DFT results

[r²SCAN + SOC + Boltzmann transport with a constant mean free path] hcp elemental lead, r2SCAN structure (remark: not checked against measurements): transverse orbital magnetoresistance Δρ/ρ (averaged over three axes, with field times mean free path at 100 T nm) = 1.3 %, transverse orbital magnetoresistance Δρ/ρ (averaged over three axes, with field times mean free path at 1000 T nm) = 32 %, longitudinal orbital magnetoresistance Δρ/ρ (averaged over three axes, with field times mean free path at 100 T nm) = 0.59 %, longitudinal orbital magnetoresistance Δρ/ρ (averaged over three axes, with field times mean free path at 1000 T nm) = 11 %
[r²SCAN + SOC + Boltzmann transport with a constant mean free path] YSn2 in Cmcm, r2SCAN structure, axes c < a < b (remark: not checked against measurements): transverse orbital magnetoresistance Δρ/ρ (averaged over three axes, with field times mean free path at 100 T nm) = 1.8 %, transverse orbital magnetoresistance Δρ/ρ (averaged over three axes, with field times mean free path at 1000 T nm) = 44 %, longitudinal orbital magnetoresistance Δρ/ρ (averaged over three axes, with field times mean free path at 100 T nm) = 0.98 %, longitudinal orbital magnetoresistance Δρ/ρ (averaged over three axes, with field times mean free path at 1000 T nm) = 20 %
[r²SCAN + SOC + Boltzmann transport with a constant mean free path] Zr5Pd9P7 in Amm2, r2SCAN structure, axes a < c < b (remark: not checked against measurements): transverse orbital magnetoresistance Δρ/ρ (averaged over three axes, with field times mean free path at 100 T nm) = 2.9 %, transverse orbital magnetoresistance Δρ/ρ (averaged over three axes, with field times mean free path at 1000 T nm) = 67 %, longitudinal orbital magnetoresistance Δρ/ρ (averaged over three axes, with field times mean free path at 100 T nm) = 1.3 %, longitudinal orbital magnetoresistance Δρ/ρ (averaged over three axes, with field times mean free path at 1000 T nm) = 22 %
[HSE06 + Boltzmann transport with a constant mean free path] Ga (elemental gallium) in Cmcm, r2SCAN structure, axes a < c < b (remark: not checked against measurements; the lattice has imaginary phonons at 295 K in one or more functionals): transverse orbital magnetoresistance Δρ/ρ (averaged over three axes, with field times mean free path at 100 T nm) = 0.85 %, transverse orbital magnetoresistance Δρ/ρ (averaged over three axes, with field times mean free path at 1000 T nm) = 26 %, longitudinal orbital magnetoresistance Δρ/ρ (averaged over three axes, with field times mean free path at 100 T nm) = 0.37 %, longitudinal orbital magnetoresistance Δρ/ρ (averaged over three axes, with field times mean free path at 1000 T nm) = 9.9 %
[r²SCAN + SOC + Boltzmann transport with a constant mean free path] B19 WIr, r2SCAN structure, axes b < a < c (remark: not checked against measurements): transverse orbital magnetoresistance Δρ/ρ (averaged over three axes, with field times mean free path at 100 T nm) = 0.92 %, transverse orbital magnetoresistance Δρ/ρ (averaged over three axes, with field times mean free path at 1000 T nm) = 25 %, longitudinal orbital magnetoresistance Δρ/ρ (averaged over three axes, with field times mean free path at 100 T nm) = 0.15 %, longitudinal orbital magnetoresistance Δρ/ρ (averaged over three axes, with field times mean free path at 1000 T nm) = 4.0 %
[PBEsol + Boltzmann transport with a constant mean free path] CrB-type CaSi in Cmcm, r2SCAN structure, axes c < a < b (remark: not checked against measurements): transverse orbital magnetoresistance Δρ/ρ (averaged over three axes, with field times mean free path at 100 T nm) = 0.69 %, transverse orbital magnetoresistance Δρ/ρ (averaged over three axes, with field times mean free path at 1000 T nm) = 34 %, longitudinal orbital magnetoresistance Δρ/ρ (averaged over three axes, with field times mean free path at 100 T nm) = 0.27 %, longitudinal orbital magnetoresistance Δρ/ρ (averaged over three axes, with field times mean free path at 1000 T nm) = 9.8 %
[PBEsol + Boltzmann transport with a constant mean free path] antifluorite dirhodium phosphide, r2SCAN structure (remark: not checked against measurements): transverse orbital magnetoresistance Δρ/ρ (averaged over three axes, with field times mean free path at 100 T nm) = 0.28 %, transverse orbital magnetoresistance Δρ/ρ (averaged over three axes, with field times mean free path at 1000 T nm) = 13 %, longitudinal orbital magnetoresistance Δρ/ρ (averaged over three axes, with field times mean free path at 100 T nm) = 0.074 %, longitudinal orbital magnetoresistance Δρ/ρ (averaged over three axes, with field times mean free path at 1000 T nm) = 2.0 %
[LAK + Boltzmann transport with a constant mean free path] SrAg5 in P6/mmm, r2SCAN structure (remark: not checked against measurements): transverse orbital magnetoresistance Δρ/ρ (averaged over three axes, with field times mean free path at 100 T nm) = 4.4 %, transverse orbital magnetoresistance Δρ/ρ (averaged over three axes, with field times mean free path at 1000 T nm) = 67 %, longitudinal orbital magnetoresistance Δρ/ρ (averaged over three axes, with field times mean free path at 100 T nm) = 2.3 %, longitudinal orbital magnetoresistance Δρ/ρ (averaged over three axes, with field times mean free path at 1000 T nm) = 27 %
[PBEsol + Boltzmann transport with a constant mean free path] Nb5Pd4P4 in I4/m, r2SCAN structure (remark: not checked against measurements): transverse orbital magnetoresistance Δρ/ρ (averaged over three axes, with field times mean free path at 100 T nm) = 2.9 %, transverse orbital magnetoresistance Δρ/ρ (averaged over three axes, with field times mean free path at 1000 T nm) = 72 %, longitudinal orbital magnetoresistance Δρ/ρ (averaged over three axes, with field times mean free path at 100 T nm) = 1.2 %, longitudinal orbital magnetoresistance Δρ/ρ (averaged over three axes, with field times mean free path at 1000 T nm) = 23 %
[r²SCAN + Boltzmann transport with a constant mean free path] LaRhGe3 in I4mm, r2SCAN structure (remark: not checked against measurements): transverse orbital magnetoresistance Δρ/ρ (averaged over three axes, with field times mean free path at 100 T nm) = 1.2 %, transverse orbital magnetoresistance Δρ/ρ (averaged over three axes, with field times mean free path at 1000 T nm) = 35 %, longitudinal orbital magnetoresistance Δρ/ρ (averaged over three axes, with field times mean free path at 100 T nm) = 0.63 %, longitudinal orbital magnetoresistance Δρ/ρ (averaged over three axes, with field times mean free path at 1000 T nm) = 13 %
[PBEsol + Boltzmann transport with a constant mean free path] LaMg2Cu9 in P63/mmc, r2SCAN structure (remark: not checked against measurements): transverse orbital magnetoresistance Δρ/ρ (averaged over three axes, with field times mean free path at 100 T nm) = 9.2 %, transverse orbital magnetoresistance Δρ/ρ (averaged over three axes, with field times mean free path at 1000 T nm) = 160 %, longitudinal orbital magnetoresistance Δρ/ρ (averaged over three axes, with field times mean free path at 100 T nm) = 3.1 %, longitudinal orbital magnetoresistance Δρ/ρ (averaged over three axes, with field times mean free path at 1000 T nm) = 37 %
[HSE06 + Boltzmann transport with a constant mean free path] B2 ScRh in Pm-3m, r2SCAN structure (remark: not checked against measurements): transverse orbital magnetoresistance Δρ/ρ (averaged over three axes, with field times mean free path at 100 T nm) = 2.7 %, transverse orbital magnetoresistance Δρ/ρ (averaged over three axes, with field times mean free path at 1000 T nm) = 63 %, longitudinal orbital magnetoresistance Δρ/ρ (averaged over three axes, with field times mean free path at 100 T nm) = 0.28 %, longitudinal orbital magnetoresistance Δρ/ρ (averaged over three axes, with field times mean free path at 1000 T nm) = 2.4 %